First-principles data

1. FeCoSn2Si2 (C2): HSE (remark: doubtful: the cell and its end members may not have kept one structure) energy of mixing ΔE_mix (reference states: FeCoSn₄ and FeCoSi₄, both in space group I422) 330.7 meV per atom